We ran DFT-PBE on the (111) surface of Tl in Im-3m (9.2 Å film) (remark: doubtful) and found that its electronic density of states near the Fermi level (within about 0.2 eV) is 0.270 states/eV per atom.